Simulation summary

gaseous TaF5(PH3)⁻, doublet, anion of: pentafluoro(phosphine)tantalum; ωB97X-D3(BJ); shortest central atom–ligand distance d(Ta–F): 1.934 angstrom; longest Ta–F distance from the central atom to a ligand: 1.989 angstrom; Ta–P distance: 2.586 angstrom; smallest F–Ta–F valence angle: 87 deg; widest angle at tantalum between two Ta–F bonds: 175 deg; smallest F–Ta–P bond angle: 79 deg
gaseous TaF4Cl, name: chlorotetrafluorotantalum; ωB97X-D3(BJ); shortest central atom–ligand distance d(Ta–F): 1.850 angstrom; longest Ta–F distance from the central atom to a ligand: 1.878 angstrom; Ta–Cl distance: 2.268 angstrom; smallest Cl–Ta–F bond angle: 93 deg; largest angle subtended at Ta by Cl and F: 118 deg; smallest F–Ta–F valence angle: 88 deg
gaseous TaF4(NCO), name: tetrafluoro(isocyanato)tantalum; ωB97X-D3(BJ); shortest central atom–ligand distance d(Ta–F): 1.856 angstrom; longest Ta–F distance from the central atom to a ligand: 1.882 angstrom; Ta–N distance: 1.945 angstrom; smallest F–Ta–F valence angle: 88 deg; widest angle at tantalum between two Ta–F bonds: 172 deg; smallest F–Ta–N bond angle: 94 deg
gaseous TaF3(OH)⁻, singlet, anion of: trifluoro(hydroxo)tantalum; ωB97X-D3(BJ); shortest central atom–ligand distance d(Ta–F): 1.914 angstrom; longest Ta–F distance from the central atom to a ligand: 1.932 angstrom; Ta–O distance: 1.957 angstrom; smallest F–Ta–F valence angle: 89 deg; widest angle at tantalum between two Ta–F bonds: 179 deg; smallest F–Ta–O bond angle: 88 deg
gaseous TaF4(OtBu); PBE0-D3(BJ); r_min(Ta–F), centre to ligand: 1.864 angstrom; largest Ta-F separation between central Ta and a ligand F: 1.882 angstrom; coordination bond length Ta-O, central atom to ligand: 1.819 angstrom; intrinsic atomic orbital charge on the central Ta: 2.15 e; q_Bader(Ta), central atom: 3.19 e
gaseous TaF5(OH2); PBE0-D3(BJ); r_min(Ta–F), centre to ligand: 1.839 angstrom; largest Ta-F separation between central Ta and a ligand F: 1.877 angstrom; coordination bond length Ta-O, central atom to ligand: 2.267 angstrom; intrinsic atomic orbital charge on the central Ta: 2.22 e; q_Bader(Ta), central atom: 3.28 e
gaseous TaF3Cl2⁻, doublet, anion of: dichlorotrifluorotantalum; ωB97X-D3(BJ); shortest central atom–ligand distance d(Ta–F): 1.892 angstrom; longest Ta–F distance from the central atom to a ligand: 1.912 angstrom; tantalum–chlorine distance (centre to ligand): 2.432 angstrom; Cl–Ta–Cl angle: 177 deg; smallest Cl–Ta–F bond angle: 88 deg; largest angle subtended at Ta by Cl and F: 91 deg
gaseous TaF4(SMe)⁻, doublet, anion of: tetrafluoro(methanethiolato)tantalum; ωB97X-D3(BJ); shortest central atom–ligand distance d(Ta–F): 1.912 angstrom; longest Ta–F distance from the central atom to a ligand: 1.997 angstrom; Ta–S distance: 2.348 angstrom; smallest F–Ta–F valence angle: 88 deg; widest angle at tantalum between two Ta–F bonds: 171 deg; smallest F–Ta–S bond angle: 90 deg